rhombohedral In2AgTlCl8 (space group R-3) by r2SCAN+rVV10 => occupied In 5s band centre relative to the VBM -7.03 eV, number of electrons in occupied 5p states per In atom 1.4, number of electrons in occupied 3p states per Cl atom 5.4, occupied Cl 3p band centre relative to the VBM -2.30 eV
Ba3DyRu2O9 (space group P63/mmc) by HSE06 (remark: 4f levels left out) => calculated E_g 1.61 eV
monoclinic V2BiNa3O8 (space group P2_1/c) by r²SCAN => average Bader volume per Na atom 8.8 Å³, average Bader volume per Bi atom 17.6 Å³, average Bader volume per V atom 7.6 Å³, average Bader volume per O atom 17.1 Å³
tetragonal La5As4N (space group I4) by r2SCAN+SOC => Δ_SO 0.23 eV, VB spin splitting 0.00 meV, coefficient α of the SOC-induced valence-band spin splitting 0.06 eV Å, spin splitting of the conduction band 0.00 meV, linear spin-splitting coefficient of the conduction band 0.07 eV Å
triclinic K3Nd(C2O4)3·3H2O (space group P-1) by r2SCAN+rVV10 => number of electrons in occupied 3p states per K atom 6.0, occupied K 3p band centre relative to the VBM -11.14 eV, number of electrons in occupied 5d states per Nd atom 1.2, occupied Nd 5d band centre relative to the VBM -3.90 eV, number of electrons in occupied 1s states per H atom 0.4, occupied H 1s band centre relative to the VBM -6.65 eV
tetragonal Ir4TiCa2Si3 (space group P-4m2) by r²SCAN => bare intraband plasma frequency ħω_p 3.21 eV, lowest unscreened intraband plasma energy over electric-field directions 2.05 eV, lowest plasmon excitation energy 18.30 eV, solar-weighted absorptance of an optically thick sample 50 %, visible transmittance T_vis at a film thickness of 10 nm 29 %, energy width ΔE of the hyperbolic window 0.00 eV
rhombohedral AlPt2Ba2 (space group R-3m) by r2SCAN+rVV10 => ρ × λ (worst axis) 63.1 ×10⁻¹⁶ Ω m², spin polarization P of the electric current 8 %
tetragonal NiGdBC (space group P4/nmm) by r²SCAN => zz component of the Gd electric-field-gradient tensor in its principal axis system 8.55 ×10²¹ V/m², asymmetry parameter η of the Gd EFG tensor 0.00, absolute value of eQV_zz/h at the gadolinium nucleus 262 MHz, maximum gadolinium nuclear quadrupole resonance (NQR) frequency 131 MHz, zz component of the Ni electric-field-gradient tensor in its principal axis system 2.80 ×10²¹ V/m², asymmetry parameter η of the Ni EFG tensor 0.00